DFT results

According to GGA-PBEsol, Hg₂Zn₃S₄Se (I4̄m2) has an elastic Debye temperature of 238.2 K.